DFT results

With DFT (PBEsol), we obtain for zinc silicon nitride (ZnSiN₂) in P3m1, no. 156 (remark: doubtful) a total (electronic + ionic) dielectric constant of 11.
With DFT (PBEsol), we obtain for BAlP₂ in R3m, no. 160 a total (electronic + ionic) dielectric constant of 11.
With DFT (PBEsol), we obtain for ScInYN3 in P3m1 a total (electronic + ionic) dielectric constant of 46.
With DFT (PBEsol), we obtain for the beryllium mercury sulfide BeHgS₂ in P4̄m2, no. 115 (remark: doubtful) a total (electronic + ionic) dielectric constant of 16.
With DFT (PBEsol), we obtain for zinc-blende CdS in F-43m (+3% biaxial strain in the (001) plane) (remark: doubtful) a total (electronic + ionic) dielectric constant of 10. In the lab, unstrained CdS (P63mc) shows a static permittivity of 8.9 (300 K).
Calculations on antifluorite Rb2Te in Fm-3m with DFT (PBEsol) yield a total (electronic + ionic) dielectric constant of 6.
With DFT (PBEsol), we obtain for Na₄H₃Cl in Pm3̄m, no. 221 a total (electronic + ionic) dielectric constant of 28.
Calculations on K4Li4Te3S in I4mm with DFT (PBEsol) yield a total (electronic + ionic) dielectric constant of 10.